First-principles data

Q: What does B2GP-PLYP-D3(BJ)//ωB97X-D3(BJ) give for the gas-phase dissociative ionization e⁻ + HfMeF3 → HfF3 + CH3⁺ + 2 e⁻ (remark: not checked against measurements)?
A: The thermochemical reaction threshold ΔE(0 K) is 13.18 eV.